* Au2YMg (P63/mmc, hexagonal): PET-OMAD-S (machine-learned potential) shear modulus (Hill average) 39.23 GPa, Young's modulus (Hill average) 103.3 GPa, elastic constant C11 141.8 GPa, elastic constant C12 70.91 GPa, elastic constant C13 61.67 GPa, elastic constant C33 173.7 GPa
* CaLaAuGa (F-43m): PET-OMAD-S (machine-learned potential) shear modulus (Hill average) 21.15 GPa, Young's modulus (Hill average) 56.69 GPa, elastic constant C11 75.04 GPa, elastic constant C12 51.15 GPa, elastic constant C44 30.99 GPa, Poisson's ratio (Hill average) 0.340
* Al8Ru2Ni3Rh3 (P4/mmm, tetragonal): PET-OMat-S (machine-learned potential) shear modulus (Hill average) 92.19 GPa, Young's modulus (Hill average) 236.4 GPa, elastic constant C11 314.8 GPa, elastic constant C12 91.37 GPa, elastic constant C13 135.3 GPa, elastic constant C33 273.7 GPa
* InGa2As2Sb (P3m1, trigonal): PET-OMAD-S (machine-learned potential) shear modulus (Hill average) 26.41 GPa, Young's modulus (Hill average) 67.92 GPa, elastic constant C11 86.18 GPa, elastic constant C12 38.71 GPa, elastic constant C13 28.24 GPa, elastic constant C33 114.4 GPa
* Li3Pt7 (C2/m, monoclinic): PET-OMat-S (machine-learned potential) shear modulus (Hill average) 63.65 GPa, Young's modulus (Hill average) 168.9 GPa, Poisson's ratio (Hill average) 0.327, longitudinal speed of sound in a polycrystal 3.948 km/s, transverse speed of sound in a polycrystal 2.003 km/s, elastic Debye temperature 274.1 K
* LiCaP (P63/mmc, hexagonal): PET-OMat-S (machine-learned potential) shear modulus (Hill average) 40.98 GPa, Young's modulus (Hill average) 96.69 GPa, elastic constant C11 117.1 GPa, elastic constant C12 26.16 GPa, elastic constant C13 25.57 GPa, elastic constant C33 74.17 GPa
* WOCl4 (I4): r2SCAN+rVV10 shear modulus (Hill average) 11.58 GPa, Young's modulus (Hill average) 28.24 GPa, elastic constant C11 18.65 GPa, elastic constant C12 10.11 GPa, elastic constant C13 8.72 GPa
* Al2Cu3Ti5 (P3m1, trigonal): PET-OMat-S (machine-learned potential) shear modulus (Hill average) 22.12 GPa, Young's modulus (Hill average) 61.73 GPa, elastic constant C11 107.8 GPa, elastic constant C12 81.28 GPa, elastic constant C13 90.52 GPa, elastic constant C33 184.0 GPa